{"compound": "Ac2Te3S2", "space_group": "No. 65", "method": "r2SCAN", "net magnetic moment μ [μ_B/atom]": 0.00}
{"compound": "Mg3Zr4N7", "space_group": "No. 139", "method": "r2SCAN+rVV10", "net magnetic moment μ [μ_B/atom]": 0.00}
{"compound": "NdTa7O19", "space_group": "No. 1", "method": "HSE06", "remark": "4f moments left out", "net magnetic moment μ [μ_B/atom]": 0.00}
{"compound": "Cu4ZnV2O8", "space_group": "No. 81", "method": "r2SCAN+U", "net magnetic moment μ [μ_B/atom]": 0.00}
{"compound": "YTh3C4", "space_group": "No. 65", "method": "PBEsol", "net magnetic moment μ [μ_B/atom]": 0.00}
{"compound": "TlIn4S5Br", "space_group": "No. 31", "method": "r2SCAN+rVV10", "net magnetic moment μ [μ_B/atom]": 0.00}
{"compound": "HfZr2Ta2O11", "space_group": "No. 62", "method": "r2SCAN", "net magnetic moment μ [μ_B/atom]": 0.00}
{"compound": "K2Mg2Zn15", "space_group": "No. 166", "method": "r2SCAN", "net magnetic moment μ [μ_B/atom]": 0.00}
{"compound": "Li4Bi3", "space_group": "No. 123", "method": "vdW-DF3-opt2", "net magnetic moment μ [μ_B/atom]": 0.00}
{"compound": "Ag2ZnSnO4", "space_group": "No. 13", "method": "HSE06", "net magnetic moment μ [μ_B/atom]": 0.00}
{"compound": "Fe2TiO5", "space_group": "No. 60", "method": "r2SCAN+U", "net magnetic moment μ [μ_B/atom]": 0.00}
{"compound": "Cu3In2AlO6", "space_group": "No. 12", "method": "r2SCAN", "net magnetic moment μ [μ_B/atom]": 0.00}